Calculated properties

PBEsol on r2SCAN+rVV10 geometries run on MFM capacitor at V = 0 (film: Pca21 Hf₀.₅Zr₀.₅O₂ (001), both electrodes: Mo (110)), 8 cation planes thick, ordered alloy, bcc Mo strained to fit the film, abrupt single-domain model, polarization counted from cubic fluorite, with Ti in place of all the outermost cations at its top interface, polarized toward the top interface (remark: not checked against measurements) finished: shift of the top interface's electron barrier from the stoichiometric interface's = 0.63 eV
PBEsol on r2SCAN+rVV10 geometries run on a shorted capacitor of polar (Pca21) Hf0.5Zr0.5O2 (001) between Si-ended CoSi2(001) electrodes, 8 cation planes thick, ordered alloy, fluorite-type CoSi2 strained to fit the film, abrupt single-domain model, polarization counted from cubic fluorite, with 1/2 O removed and 1/2 F added for each outermost cation at its top interface, polarized away from the top interface (remark: not checked against measurements; the electrode is strained by up to 5.1%) finished: shift of the top interface's electron barrier from the stoichiometric interface's = -0.34 eV
RPBE on r2SCAN+rVV10 geometries run on MFM capacitor at V = 0 (film: Pca21 HfO₂ (001), both electrodes: Mo (110)), 8 cation planes thick, bcc Mo strained to fit the film, abrupt single-domain model, polarization counted from cubic fluorite, with 1 O added for each outermost cation at its top interface, polarized toward the top interface (remark: not checked against measurements) finished: shift of the top interface's electron barrier from the stoichiometric interface's = -0.45 eV
LDA on r2SCAN+rVV10 geometries run on shorted Hf₀.₅Zr₀.₅O₂-based FeCAP (Pca21 phase, (111) orientation) with Pt(111) electrodes, 6 cation planes thick, ordered alloy, fcc Pt strained to fit the film, abrupt single-domain model, polarization counted from cubic fluorite, with Ta in place of all the outermost cations and 1/2 O added for each outermost cation at its top interface, polarized toward the top interface (remark: not checked against measurements; an electrode reconstructed; an electrode reconstructed in the reference capacitor) finished: shift of the top interface's electron barrier from the stoichiometric interface's = -0.32 eV
RPBE on r2SCAN+rVV10 geometries run on MFM capacitor at V = 0 (film: Pca21 Hf₀.₅Zr₀.₅O₂ (001), both electrodes: W (110)), 8 cation planes thick, ordered alloy, bcc W strained to fit the film, abrupt single-domain model, polarization counted from cubic fluorite, with Ti in place of all the outermost cations at its top interface, polarized away from the top interface (remark: not checked against measurements) finished: shift of the top interface's electron barrier from the stoichiometric interface's = 0.26 eV
RPBE on r2SCAN+rVV10 geometries run on short-circuited TiN(111)/Pca2_1-Hf₀.₅Zr₀.₅O₂(001)/TiN(111) heterostructure with each electrode terminated by its Ti plane, 8 cation planes thick, ordered alloy, rock-salt TiN strained to fit the film, abrupt single-domain model, polarization counted from cubic fluorite, with Sc in place of all the outermost cations and 1/2 O removed for each outermost cation at its top interface, polarized away from the top interface (remark: not checked against measurements; the film became distorted at an interface; the reference film became distorted at an interface) finished: shift of the top interface's electron barrier from the stoichiometric interface's = 1.00 eV
r2SCAN+rVV10 run on MFM capacitor at V = 0 (film: Pca21 HfO₂ (111), both electrodes: Ru (0001)), 6 cation planes thick, hcp Ru strained to fit the film, abrupt single-domain model, polarization counted from cubic fluorite, with 1/2 O added and 1/2 H added for each outermost cation at its top interface, polarized toward the top interface (remark: not checked against measurements) finished: shift of the top interface's electron barrier from the stoichiometric interface's = 0.07 eV
PBEsol on r2SCAN+rVV10 geometries run on short-circuited TiN(111)/Pca2_1-ZrO₂(001)/TiN(111) heterostructure with each electrode terminated by its Ti plane, 8 cation planes thick, rock-salt TiN strained to fit the film, abrupt single-domain model, polarization counted from cubic fluorite, with 1/2 O removed and 1/2 F added for each outermost cation at its top interface, polarized away from the top interface (remark: not checked against measurements; a band edge is near the Fermi level in r2SCAN+rVV10, so carriers may spill into the film; electrons in the film probably pin an interface's barrier; a band edge is near the Fermi level in r2SCAN+rVV10, so carriers may spill into the film in the reference capacitor; electrons in the film probably pin an interface's barrier in the reference capacitor) finished: shift of the top interface's electron barrier from the stoichiometric interface's = -0.07 eV
r2SCAN+rVV10 run on shorted Hf₀.₅Zr₀.₅O₂-based FeCAP (Pca21 phase, (111) orientation) with Ir(111) electrodes, 6 cation planes thick, ordered alloy, fcc Ir strained to fit the film, abrupt single-domain model, polarization counted from cubic fluorite, with 1/2 O removed and 1/2 F added for each outermost cation at its top interface, polarized away from the top interface (remark: not checked against measurements) finished: shift of the top interface's electron barrier from the stoichiometric interface's = -0.32 eV
r2SCAN+rVV10 run on MFM capacitor at V = 0 (film: Pca21 HfO₂ (001), both electrodes: W (110)), 8 cation monolayers, bcc W strained onto the film, atomically abrupt single-domain film, P referred to the centrosymmetric cubic fluorite structure, at the upper interface 1/2 O removed and 1/2 N added per outermost cation, P pointing to the upper interface (remark: not checked against measurements) finished: shift of the top interface's electron barrier from the stoichiometric interface's = -0.98 eV
PBEsol on r2SCAN+rVV10 geometries run on MFM capacitor at V = 0 (film: Pca21 ZrO₂ (111), both electrodes: Ru (0001)), 6 cation planes thick, hcp Ru strained to fit the film, abrupt single-domain model, polarization counted from cubic fluorite, with 1/2 O added and 1/2 H added for each outermost cation at its top interface, polarized away from the top interface (remark: not checked against measurements) finished: shift of the top interface's electron barrier from the stoichiometric interface's = 0.29 eV